We ran DFT (LDA) on I substituting for S (site 2 of 3) in Sb4S3SeTe2 (space group R3m) (16.7% I) (remark: doubtful) and found that its net magnetic moment of the simulation cell (spin only) is 0.365 Bohr magnetons and its max. atomic spin moment m_s is 0.104 Bohr magnetons.

When a neutral vacant Nb site (site 2 of 2) in rhombohedral VNb4TaN6 (space group R3, No. 146) (48 atoms per supercell, pure elements as reference) is calculated with PET-OMat-S (machine-learned potential), the ΔE_f is 1.55 eV.

When orthorhombic CoVGe(100) (space group Pnma, No. 62) (6.0 Å thin film) is calculated with hybrid DFT (HSE06), the work function Φ is 3.51 eV.

We ran HISS on the (100) surface of CaMnIrGe2 (space group I-4m2) (6.0 Å film) and found that its calculated bandgap energy is 0.00 eV.

We ran SG4 on the (110) surface of TiRu3RhAl3 (space group P4mm) (10.6 Å film) (remark: doubtful: it includes the strain energy of another functional's geometry) and found that its surface energy σ is 2.62 J/m².

When a neutral vacant O site (site 1 of 4) in triclinic AuRbS2O8 (space group P-1, No. 2) (36 atoms per supercell, pure elements as reference) is calculated with DFT (PBEsol), the ΔE_f is 1.43 eV.

When trigonal CaGeSeO6 (space group P312, No. 149) is calculated with hybrid DFT (HSE06), the average volume per atom is 11.6 Å3/atom.

When C replacing N (next to 4 Sc and 2 Y) in monoclinic AlSc5Y2N8 (space group C2/m, No. 12) (substituted fraction x = 1/16) is calculated with SCAN+rVV10, the net magnetic moment of the simulation cell (spin only) is 1 Bohr magnetons and the max. atomic spin moment m_s is 0.327 Bohr magnetons.

We ran DFT (r2SCAN) on Sc replacing Ti (10-fold site) in tetragonal Cu4Ti3 (space group I4/mmm, No. 139) (substituted fraction x = 1/15) and found that its unit-cell parameter a is 3.126 angstrom, its unit-cell parameter c is 19.82 angstrom, its avg. dopant–NN distance (10 neighbors) is 2.678 angstrom and its ΔV/V (per-atom volumes) is 0.989 %.

We ran DFT (PBEsol) on a neutral vacant Cd site in trigonal Zn5CdMg2O8 (space group P3m1, No. 156) (64-atom host supercell) (remark: doubtful: the moment doesn't fit the electron count, so bands are partly filled on this k-mesh) and found that its calculated widest DOS gap near the Fermi level E_F is 0.472 eV and its calculated energy gap between occupied and unoccupied states is 0.000 eV.

When neutral antisite Al on the Ge sublattice in hexagonal Al3ZnCa3Ge2 (space group P-62m, No. 189) (27-atom host supercell) is calculated with DFT (PBEsol), the electronic DOS in a window of about ±0.4 eV centered on the Fermi energy is 0.322 states/eV per atom.

We ran r²SCAN+SOC on Ca substituting for Sr in Sr2IrAuC (space group P4/mmm) (1 in 12) and found that its electronic DOS in a window of about ±0.4 eV centered on the Fermi energy is 0.333 states/eV per atom.

We ran PET-OMat-S (machine-learned potential) on Fe2Co3Ge (space group P-3m1) and found that its bulk modulus B_0 is 168 GPa.

We ran DFT (r2SCAN) on Lu substituting for Y (next to 6 Te) in Y5PtTe4 (space group Fmmm) (1 in 15) and found that its unit-cell parameter a is 6.028 angstrom, its unit cell dimension b is 6.031 angstrom, its unit-cell parameter c is 31.11 angstrom and its ΔV/V (per-atom volumes) is -0.425 %.

When the (110) surface of YAg2Al (space group Fm-3m) (9.5 Å film) is calculated with DFT (r2SCAN), the electronic DOS in a window of about ±0.2 eV centered on the Fermi energy is 0.518 states/eV per atom.

When a two-dimensional structure of In2S2Se is calculated with LAK, the calculated widest DOS gap near the Fermi level E_F is 1.342 eV and the calculated energy gap between occupied and unoccupied states is 1.342 eV.